Calculated properties

Crystal	Symmetry	Theory	Remark	Calculated VBM–CBM gap [eV]
tetragonal TiZrHfSiSe8	I-4	hybrid DFT (HSE06)	doubtful	0.75
monoclinic TlAgSr2	P21/m	hybrid DFT (HSE06)	-	0.00
cubic TlRhNbLi	F-43m	hybrid DFT (HSE06)	-	1.31
Zn5HgTe6	P1	hybrid DFT (HSE06)	-	0.86